Computed values

AlCl2(H2O)-SbH2 in water, prior to attack on the bond marked by the dash / B3LYP-D4/C-PCM / internuclear distance of the scissile Al–Sb bond to the leaving group 2.647 angstrom